DFT results

Compound; Symmetry; Case; Method; net spin moment [μB/atom]; observed
lanthanum manganese arsenide (LaMnAs); #38; -; PBE; 0.0; -
strontium lead ruthenium oxide (SrPbRu2O6); #51; ordered Pmma structure with 33% unlike-atom pairs; PBEsol; 0.3; -
calcium iron nitride (Ca3FeN3); #176; -; PBEsol; 0.0; -
Ta-Nb-Mo-Co compound TaNbMo2Co12; #187; +1% biaxial strain parallel to (0001), zero out-of-plane strain; PBE; 0.3; -
ramsdellite manganese(IV) oxide; -; ε_biax = +1.5% in the (001) plane; PBE+U; 0.0; -
perovskite RbMnF3; Pm-3m; -; AM05; 0.0; -
L10 iron palladium; -; -; PBEsol; 1.6; FePd (disordered fcc, Fm-3m): saturation moment per atom = 1.5 μB (298 K, atomically disordered)
lanthanum ruthenium aluminum oxide (La2RuAlO6); #148; -; r2SCAN; 0.1; -